trigonal Sn7Ge9 [#156], V(Ge)⁰ defect (site 9 of 9), supercell of 48 atoms by r2SCAN+D3(BJ)-ATM (remark: doubtful: the moment doesn't fit the electron count, so bands are partly filled on this k-mesh) -> net magnetic moment of the simulation cell (spin only) 0.667 Bohr magnetons, largest on-site spin moment 0.096 Bohr magnetons
monoclinic La3Pd5Si [#12] by rVV10 -> DOS within ~0.4 eV of EF 0.532 states/eV per atom
trigonal Sr2RuGa6 [#147], Hg(Ga) defect, 1/18 substitution by r²SCAN -> a-axis length 6.051 Å, c lattice constant 5.842 Å, mean dopant–neighbour distance over the 3 closest atoms 2.849 Å, ΔV/V (per-atom volumes) 1.417 %
tetragonal SrSnS2F (100) surface [#129], 5.8 Å thick film by r²SCAN -> specific surface energy 0.62 J/m²
NaTl2BiI6 [R3], Pb substituting for Tl (site 1 of 2), 25% Pb by DFT-LDA -> theoretical largest eigenvalue gap in the neighborhood of the Fermi level 1.434 eV, theoretical occupied-unoccupied gap 0.110 eV
hexagonal Mn7P4 [#187], C(i)⁰ defect, supercell of 33 atoms by HSE -> DOS within ~0.4 eV of EF 0.279 states/eV per atom, spin polarisation near the Fermi level -22.14 %, net magnetic moment of the simulation cell (spin only) 56.38 Bohr magnetons, largest on-site spin moment 4.047 Bohr magnetons
Bi2Te3 [R3m], sheet, 3 layers by r2SCAN+D4 (remark: doubtful) -> E_vac − E_CBM 4.52 eV [expt.: Bi2Te3 (R-3m): electron affinity = 5.2 eV]
monoclinic Cu2ZnSiS3Te [#9] by vdW-DF3-opt1 (remark: doubtful: it includes the strain energy of another functional's geometry) -> E_f -0.46 eV/atom